Computed values

Task: estimate the transition-state theory on r2SCAN+rVV10 result for the etch step (*O)3Si(OCH3) + HF(g) + HF(g) → (*O)3SiF + CH3OH(g) + HF(g) (HF replacing OCH3, with a second HF as the proton's relay) on α-cristobalite SiO2(101) with 4.9 OCH3 per nm² (1.63 nm² cell) (remark: this method missed its lab check on barriers).
Answer: log10 of the rate constant of crossing the barrier in s⁻¹ (from the adsorbed state, 25 °C) -3.8, log10 of the rate constant of crossing the barrier in s⁻¹ (from the adsorbed state, 250 °C) 2.3 and log10 of the rate constant of crossing the barrier in s⁻¹ (from the adsorbed state, 600 °C) 5.5

Task: estimate the transition-state theory on HSE06-D3(BJ)//r2SCAN+rVV10 with a ωB97M-V cluster correction result for the etch step (*Ge)2(*GeH)GeH + HF(g) + H2O(g) → (*Ge)2GeHF + *GeH2 + H2O(g) (HF breaking the Ge-Ge dimer bond, with H2O as the proton's relay) on H-terminated Ge(100)-(2×1) (one H per dimer atom) (1.28 nm² supercell) (remark: r2SCAN+rVV10 missed its lab check on barriers).
Answer: log10 of the rate constant of crossing the barrier in s⁻¹ (from the adsorbed state, 25 °C) -13.9, log10 of the rate constant of crossing the barrier in s⁻¹ (from the adsorbed state, 250 °C) -2.5 and log10 of the rate constant of crossing the barrier in s⁻¹ (from the adsorbed state, 600 °C) 3.5

Q: What does transition-state theory on r2SCAN+rVV10 give for the ligand transfer O* + PCl3 → O-PCl2* + Cl*, which hands Cl to a top Y atom (originally bonded to 5 O) on clean Y2O3(111) slab with the bixbyite structure (surface unit cell of 1.94 nm²) (remark: not checked against measurements; a barrierless path may exist; a lower path may exist; the ligand ends on another atom)?
A: The log10 of the rate constant of crossing the barrier in s⁻¹ (from the adsorbed state, 150 °C) is 10.9, the log10 of the rate constant of crossing the barrier in s⁻¹ (from the adsorbed state, 250 °C) is 11.2 and the log10 of the rate constant of crossing the barrier in s⁻¹ (from the adsorbed state, 350 °C) is 11.5.

Q: What does transition-state theory on HSE06-D3(BJ)//r2SCAN+rVV10 with a CCSD(T) cluster correction give for the etch step (*Si)3Si(OH) + HF(g) + HF(g) → (*Si)3SiF + HF(g) + H2O(g) (HF replacing OH, with a second HF as the proton's relay) on Si(111), with one OH on each top Si atom (1.15 nm² cell) (remark: r2SCAN+rVV10 missed its lab check on barriers; a higher saddle may lie on the way)?
A: The log10 of the rate constant of crossing the barrier in s⁻¹ (from the adsorbed state, 25 °C) is -8.7, the log10 of the rate constant of crossing the barrier in s⁻¹ (from the adsorbed state, 250 °C) is 0.5 and the log10 of the rate constant of crossing the barrier in s⁻¹ (from the adsorbed state, 600 °C) is 5.4.

Task: estimate the transition-state theory on HSE06-D3(BJ)//r2SCAN+rVV10 result for the reaction O-H* + Zr(OMe)4 → O-Zr(OMe)3* + MeOH (first ligand exchange) on hydroxylated m-ZrO2(-111) with 4.5 bridging OH per nm² (1.33 nm² surface cell) (remark: r2SCAN+rVV10 missed its lab check on barriers; the products lie above the transition state).
Answer: log10 of the rate constant of crossing the barrier in s⁻¹ (from the adsorbed state, 100 °C) 3.8, log10 of the rate constant of crossing the barrier in s⁻¹ (from the adsorbed state, 200 °C) 5.5, log10 of the rate constant of crossing the barrier in s⁻¹ (from the adsorbed state, 300 °C) 6.6 and log10 of the rate constant of crossing the barrier in s⁻¹ (from the adsorbed state, 400 °C) 7.4

Q: What does transition-state theory on HSE06-D3(BJ)//r2SCAN+rVV10 give for the reaction N-H* + N-Ta(NMe2)4* → (N)2Ta(NMe2)3* + HNMe2 (later ligand exchange; following N-H* + Ta(NMe2)5 → N-Ta(NMe2)4* + HNMe2; the grafted Ta is bonded to one NH of the surface) on (0001) surface of β-Si3N4 covered with NH2 (6.0 nm⁻²) and NH (6.0 nm⁻²) (1.50 nm² surface cell) (remark: r2SCAN+rVV10 missed its lab check on barriers; may be largely strain)?
A: The log10 of the rate constant of crossing the barrier in s⁻¹ (100 °C) is -7.1, the log10 of the rate constant of crossing the barrier in s⁻¹ (200 °C) is -2.9, the log10 of the rate constant of crossing the barrier in s⁻¹ (300 °C) is -0.2 and the log10 of the rate constant of crossing the barrier in s⁻¹ (400 °C) is 1.8.

Task: estimate the transition-state theory on rev-vdW-DF2//r2SCAN+rVV10 result for the reaction O-AlMeCl* + H2O → O-AlCl(OH)* + CH4 (co-reactant's ligand exchange; following O-H* + AlMe2Cl → O-AlMeCl* + CH4; the grafted Al is bonded to one O and one OH of the surface) on amorphous HfO2 with 6.7 OH per nm² (1.19 nm² cell) (remark: r2SCAN+rVV10 missed its lab check on barriers; one patch of a glass that a learned potential made; the barrier may be largely the molecule's release from another site).
Answer: log10 of the rate constant of crossing the barrier in s⁻¹ (from the adsorbed state, 300 °C) 4.4 and log10 of the rate constant of crossing the barrier in s⁻¹ (from the adsorbed state, 400 °C) 5.5